Calculated properties

Q: What does HSE06 with spin-orbit coupling where it matters, over all directions give for Cd3Zn2TeSe4 [Imm2]?
A: The electron effective mass is 0.12 electron masses.

Task: estimate the r²SCAN result for Hf3Ti2SnB8 [P-6m2].
Answer: formation energy -1.0 eV per atom

Task: estimate the r²SCAN result for LiZnGa [P63/mmc].
Answer: bulk modulus 54 GPa

Task: estimate the PBEsol result for Sr3PbMg2Mo2O12 [P42/n].
Answer: formation energy -2.5 eV per atom

Q: What does r²SCAN+U+rVV10 give for PbMnSBr2 [Cmcm]?
A: The largest atomic moment is 4.45 μB, the magnetisation is 0.00 T and the lead of parallel spins over the best other order is -12 meV per magnetic atom.

Task: estimate the Boltzmann equation in PET-MAD, on a structure that the potential relaxed and DFT didn't result for Tl2TiSi3O9 [P63/m] (temperature: 300).
Answer: mean lattice thermal conductivity at 300 K by the Boltzmann equation in a learned potential 1.32 W/(m K), lattice thermal conductivity in its best direction at 300 K by the Boltzmann equation in a learned potential 1.69 W/(m K), lattice thermal conductivity in its worst direction at 300 K by the Boltzmann equation in a learned potential 1.13 W/(m K), ratio of the best direction's lattice thermal conductivity to the worst's at 300 K by the Boltzmann equation in a learned potential 1.50, mean lattice thermal conductivity with one isotope of each element at 300 K by the Boltzmann equation in a learned potential 1.34 W/(m K) and mean width of the phonons, as a share of their frequency, at 300 K by the Boltzmann equation in a learned potential 4.68 %

Q: What does r²SCAN give for L12 Pt3Ga [Pm-3m]?
A: The magnetic moment is 0.0 μB per atom.

In the lab, PbSe (Fm-3m) shows a bulk modulus of 50 GPa.
Task: estimate the r²SCAN+rVV10 result for rock-salt PbSe [Fm-3m].
Answer: bulk modulus 54 GPa

Task: estimate the isotropic Eliashberg theory in r²SCAN result for LiNbB4 [Immm] (spin-orbit: if heavy).
Answer: superconducting temperature by isotropic Eliashberg theory in r2SCAN, with any correction for spin-orbit coupling 1.1 K

Q: What does r²SCAN give for MgTiN2 [R-3m]?
A: The shear modulus is 170.2 GPa and the Young's modulus is 405 GPa.

Task: estimate the PBEsol result for the (11-20) surface plane of HfTi2Nb4Mo [R-3m].
Answer: surface energy 2.2 J/m²

Task: estimate the r²SCAN+rVV10 result for nitrogen(III) fluoride [P63].
Answer: bulk modulus 7 GPa

Task: estimate the r²SCAN with independent particles and G0W0's gap result for Ti3O3N2 [Cmcm].
Answer: Abbe number 11.4, spread of the onset of absorption between polarisations 0.57 eV, electronic permittivity by independent particles 6.77, limiting solar efficiency of a film 500 nm thick 4.7 % and absorption coefficient at 589 nm 0.00 per μm

Q: What does r²SCAN+rVV10 give for Hf3Te4 [P63/m]?
A: The density is 8.63 g/cm³, the energy above competing phases is 15 meV/atom, the cohesive energy is 5.17 eV/atom and the states at Fermi level is 0.33 per eV per atom.

Task: estimate the AMSET (r²SCAN's bands fitted to HSE06's, with spin-orbit coupling) result for rock-salt barium selenide (temperature: 300, bands: hse06, carriers: holes, doping: 19).
Answer: mobility of holes at 300 K by AMSET 11 cm²/(V s), mobility of holes at 300 K by AMSET along the second-best axis 11 cm²/(V s), share of polar phonons in the pure crystal's scattering of holes at 300 K 97 %, rate at which polar phonons scatter holes in the pure crystal at 300 K 226.0 per ps, mobility with 10¹⁹ holes per cm³ at 300 K by AMSET 26 cm²/(V s) and conductivity with 10¹⁹ holes per cm³ at 300 K by AMSET 41 S/cm

Task: estimate the r²SCAN result for LuAl4C3N [P3m1].
Answer: shear modulus 136 GPa and Young's modulus 322 GPa